Computed values

amorphous InGaZnO_x (In/Ga/Zn molar ratio 1/3/2), O atom (bonded to 2 In and 1 Ga; 3.19 Å from the defect) at an O vacancy holding one H (charge -1; as H on metal; the missing O was bonded to 1 In, 1 Ga and 1 Zn; nearest metals Zn at 1.5 Å, Ga at 1.6 Å, In at 2.4 Å, Ga at 3.1 Å and Zn at 3.3 Å) by HSE06 on r2SCAN geometries (remark: such values missed their lab check; a learned potential made the glass; the structure isn't a minimum in HSE06; metals trap two of the electrons, and in HSE06 such forms are almost never as stable as charge +1) => NQCC C_Q for ¹⁷O 5.24 MHz
amorphous indium zinc oxide with an atomic In:Zn ratio of 1:2, O atom (bonded to 2 In and 2 Zn at 1.92 to 2.16 Å), defect-free, melt-quenched sample 1 by r²SCAN (remark: such values missed their lab check; a learned potential made the glass) => NQCC C_Q for ¹⁷O 1.93 MHz, asymmetry parameter η of the electric field gradient tensor 0.59
amorphous In-Ga-Zn oxide (In:Ga:Zn = 3:1:2), O atom (bonded to 2 In and 1 Zn; 3.84 Å from the defect) at interstitial H (charge -1; as H on metal; nearest metals Zn at 1.8 Å, In at 1.8 Å, Ga at 2.3 Å, Zn at 2.6 Å and In at 3.5 Å) by r²SCAN (remark: such values missed their lab check; a learned potential made the glass; usually not the lowest form at this charge) => NQCC C_Q for ¹⁷O 4.95 MHz, asymmetry parameter η of the electric field gradient tensor 0.16
InGaZnO4 in a low-density amorphous state at 4.75 g/cm³, O atom (bonded to 2 In, 1 Ga and 1 Zn; 2.86 Å from the defect) at an O vacancy holding one H (charge +1; as H on metal; the missing O was bonded to 2 In and 1 Ga; nearest metals Ga at 1.8 Å, In at 2.3 Å, In at 2.4 Å, Ga at 3.3 Å and Zn at 3.4 Å) by LAK on r2SCAN geometries (remark: such values missed their lab check; a learned potential made the glass) => NQCC C_Q for ¹⁷O 0.91 MHz
amorphous InGaZnO_x (In/Ga/Zn molar ratio 2/2/1), O atom (bonded to 4 In; to 4 In and 1 Ga without the defect; 2.98 Å from the defect) at interstitial H (charge -1; as a hydroxyl; nearest metals Zn at 2.6 Å, In at 2.7 Å, In at 2.8 Å, In at 3.0 Å and Ga at 3.2 Å) by LAK on r2SCAN geometries (remark: such values missed their lab check; a learned potential made the glass; metals trap two of the electrons, and in HSE06 such forms are almost never as stable as charge +1; includes a lasting rearrangement of the glass) => NQCC C_Q for ¹⁷O 4.64 MHz
Ga2O3 in the amorphous phase, O atom (bonded to 4 Ga; to 3 Ga without the defect; 3.09 Å from the defect) at interstitial H (charge -1; as a hydroxyl; nearest metals Ga at 2.6 Å, Ga at 2.6 Å, Ga at 2.8 Å, Ga at 2.8 Å and Ga at 2.9 Å) by HSE06 on r2SCAN geometries (remark: such values missed their lab check; a learned potential made the glass; metals trap two of the electrons, and in HSE06 such forms are almost never as stable as charge +1; the sign means little, as η is near 1) => NQCC C_Q for ¹⁷O 2.06 MHz
amorphous InGaZnO_x (In/Ga/Zn molar ratio 5/1/3), O atom (bonded to 3 In and 1 Ga; to 2 In and 1 Ga without the defect; 2.98 Å from the defect) at an O vacancy (charge 0; the missing O was bonded to 3 In and 1 Ga; nearest metals In at 2.0 Å, In at 2.1 Å, In at 2.3 Å, Ga at 2.6 Å and In at 3.5 Å) by LAK on r2SCAN geometries (remark: such values missed their lab check; a learned potential made the glass; it may ionize in a larger cell) => NQCC C_Q for ¹⁷O -2.85 MHz
amorphous gallium zinc oxide with an atomic Ga:Zn ratio of 1:5, O atom (bonded to 1 Ga and 3 Zn; 3.08 Å from the defect) at an O vacancy holding one H (charge +1; as H on metal; the missing O was bonded to 4 Zn; nearest metals Zn at 1.7 Å, Zn at 2.1 Å, Zn at 2.8 Å, Zn at 3.2 Å and Zn at 3.6 Å) by LAK on r2SCAN geometries (remark: such values missed their lab check; a learned potential made the glass; includes a lasting rearrangement of the glass) => NQCC C_Q for ¹⁷O 3.09 MHz
amorphous In-Ga oxide (In:Ga = 1:2), O atom (neighbours Ga at 1.83 Å (which has 4 O), In at 2.05 Å (5 O), In at 2.14 Å (6 O); 2.39 Å from the defect) at an O vacancy holding two H (charge 0; as two H on metals; the missing O was bonded to 4 Ga; nearest metals Ga at 1.6 Å, Ga at 2.1 Å, Ga at 2.3 Å, Ga at 2.3 Å and Ga at 3.2 Å) by LAK on r2SCAN geometries (remark: such values missed their lab check; a learned potential made the glass) => NQCC C_Q for ¹⁷O 5.09 MHz, asymmetry parameter η of the electric field gradient tensor 0.42
amorphous indium gallium oxide with an atomic In:Ga ratio of 3:1, O atom (bonded to 3 In and 1 Ga; 2.97 Å from the defect) at interstitial H (charge -1; as a hydroxyl; nearest metals Ga at 2.4 Å, Ga at 2.5 Å, In at 2.7 Å, Ga at 2.8 Å and In at 3.0 Å) by HSE06 on r2SCAN geometries (remark: such values missed their lab check; a learned potential made the glass; it may ionize in a larger cell; metals trap two of the electrons, and in HSE06 such forms are almost never as stable as charge +1; includes a lasting rearrangement of the glass) => NQCC C_Q for ¹⁷O -2.83 MHz
amorphous In-Ga oxide (In:Ga = 2:1), O atom (bonded to 4 In at 2.08 to 2.42 Å), defect-free, quenched sample 1 by HSE06 on r2SCAN geometries (remark: such values missed their lab check; a learned potential made the glass) => NQCC C_Q for ¹⁷O 3.02 MHz
amorphous InGaZnO_x (In/Ga/Zn molar ratio 5/1/6), O atom (bonded to 2 In, 1 Ga and 1 Zn; to 1 In, 1 Ga and 1 Zn without the defect; 2.49 Å from the defect) at interstitial H (charge -1; as H on metal; nearest metals Ga at 1.6 Å, Ga at 2.4 Å, Zn at 2.4 Å, Zn at 2.9 Å and In at 3.2 Å) by LAK on r2SCAN geometries (remark: such values missed their lab check; a learned potential made the glass; usually not the lowest form at this charge) => NQCC C_Q for ¹⁷O 3.00 MHz
In2O3 in the amorphous phase, O atom (bonded to 4 In at 2.04 to 2.29 Å), defect-free, melt-quenched sample 1 by LAK on r2SCAN geometries (remark: such values missed their lab check; a learned potential made the glass) => NQCC C_Q for ¹⁷O -3.66 MHz
amorphous InGaZnO_x (In/Ga/Zn molar ratio 1/3/6), O atom (bonded to 1 In and 2 Zn; to 1 In and 3 Zn without the defect; 3.58 Å from the defect) at an O vacancy (charge 0; the missing O was bonded to 1 Ga and 3 Zn; nearest metals Zn at 1.5 Å, Zn at 1.6 Å, Zn at 1.9 Å, Ga at 2.6 Å and Zn at 3.1 Å) by LAK on r2SCAN geometries (remark: such values missed their lab check; a learned potential made the glass; includes a lasting rearrangement of the glass) => NQCC C_Q for ¹⁷O 3.61 MHz
amorphous indium gallium oxide with an atomic In:Ga ratio of 1:5, O atom (bonded to 3 Ga; 2.88 Å from the defect) at an O vacancy (charge 0; the missing O was bonded to 1 In and 2 Ga; nearest metals In at 1.5 Å, Ga at 1.8 Å, Ga at 2.5 Å, Ga at 3.4 Å and Ga at 3.7 Å) by r²SCAN (remark: such values missed their lab check; a learned potential made the glass) => NQCC C_Q for ¹⁷O 5.60 MHz, asymmetry parameter η of the electric field gradient tensor 0.40
amorphous indium zinc oxide with an atomic In:Zn ratio of 5:1, O atom (bonded to 4 In; 2.73 Å from the defect) at interstitial H (charge -1; as a hydroxyl; nearest metals In at 2.4 Å, In at 2.6 Å, In at 2.6 Å, In at 2.9 Å and In at 3.0 Å) by HSE06 on r2SCAN geometries (remark: such values missed their lab check; a learned potential made the glass; it may ionize in a larger cell; metals trap two of the electrons, and in HSE06 such forms are almost never as stable as charge +1; includes a lasting rearrangement of the glass) => NQCC C_Q for ¹⁷O -2.18 MHz